ωB97X-D3(BJ) gives gaseous SeO⁺ (doublet, cation of: selenium monoxide) a distance between Se and O of 1.565 Å.

PBE0-D3(BJ) gives gaseous Se(OiPr)2 a Se-L bond length (L bound through O) of 1.777 Å, an intrinsic atomic orbital charge on the central Se of 0.66 e and a net atomic charge of the central selenium atom by Bader partitioning of 0.97 e.

ωB97X-D3(BJ) predicts that gaseous SeOBr2⁺ (doublet, cation of: dibromooxoselenium) has a distance between Se and O of 1.640 Å, a Se–Br distance (center to ligand) of 2.252 Å, a Br–Se–Br valence angle of 105 degrees and a bond angle ∠(Br–Se–O) of 107 degrees.